First-principles data

DD-r2SCAN + one-dimensional multiphonon theory with HSE06 coupling gives the Al-O pair (Al_Si–O_i) in diamond cubic silicon [Fd-3m] (spin state with total moment 1 μB for defect charge 0 and 0 μB for defect charge -1) (remark: one charge is never the lowest (negative U); from an extrapolated curve; other routes probably dominate; such values missed their lab check badly, and real capture can be far faster) a direct NMP electron capture cross section, 300 K, charge state 0 of 6.1e-20 cm². harmonic transition-state theory on RPBE//rev-vdW-DF2 gives the reaction Al(dmap)Cl* → AlCl* + dmap* on Al-terminated Ni2Al3(10-11) (dmap: 1-dimethylamino-2-propoxide) (remark: DFT didn't follow the whole path) a log10 k_fwd (s⁻¹) at 200 °C of -0.6, a log10 k_fwd (s⁻¹) at 300 °C of 1.8, a log10 k_fwd (s⁻¹) at 400 °C of 3.4 and a log10 of the reverse rate constant in s⁻¹ at 300 °C, per site at unit coverages of -0.3. r2SCAN on HSE06 geometries predicts that the Fe-S pair (Fe_Ga–S_O) in β-gallium(III) oxide (charge state 0, S = 5/2, at the O site coordinated by 3 Ga (mean bond length 1.91 Å) and the Ga site coordinated by 6 O (mean bond length 2.00 Å), approximately C1 symmetry) has a total spin-up minus spin-down population of the Fe atoms of 4.13 electrons, a total spin-up minus spin-down population of the Ga atoms of 0.05 electrons, a total spin-up minus spin-down population of the O atoms of 0.66 electrons and a total spin-up minus spin-down population of the S atoms of 0.15 electrons. rev-vdW-DF2 predicts that SiF2N(CH3)2 on Si-terminated Mo5Si3(110) has a q_Bader(ads) of -0.26 e, a ΔΦ_ads at an area of 1.01 nm² per adsorbate of -0.21 eV and a top harmonic vibrational frequency of the adsorbed species of 3035 cm⁻¹. LAK on r2SCAN geometries gives an In atom (bonded to 6 O at 2.08 to 2.42 Å) in amorphous oxide of In and Zn in the atomic ratio 1:2 (quenched structure 4, no defects) (remark: such values missed their lab check, which had only other elements; a learned potential made the glass) a ¹¹⁵In nuclear quadrupole coupling constant (C_Q) of -136 MHz. PBEsol ΔSCF on HSE06 geometries gives an O atom (bonded to 3 Hf at 1.95 to 2.78 Å; 2.6 Å from the defect's centre; 7.2 Å into the amorphous HfO2 from the interface) at an O vacancy (charge +2; 5.3 Å into the amorphous HfO2 from the interface) in a stack of HfO2 on (001) silicon (remark: atoms' shifts narrowly missed their lab check; one small model of the interface; includes a wider rearrangement of the stack; atoms move off their sites; the defect has rebonded away from its first site) a final-state (screening) contribution to the O 1s binding energy shift relative to the same atom in the defect-free structure of -0.02 eV. r2SCAN+rVV10 predicts that P [Cmce] (black-phosphorus-type structure, axes a < c < b, in shear on (010) along [101], other stresses relaxed) has a linear-elastic shear modulus of 3.6 GPa. r2SCAN+rVV10 gives MoO2Cl2 on Cl-precovered Cu(100) c(2×2) (0.5 ML Cl, fourfold hollow sites) (coverage 0.99 × 10¹⁴ cm⁻², molecular state) a smallest interatomic distance between non-bonded adsorbate Mo and surface Cl atoms of 3.42 Å, a largest Mo-Cl bond length change upon adsorption of 0.006 Å and a largest Mo-O bond length change upon adsorption of 0.004 Å.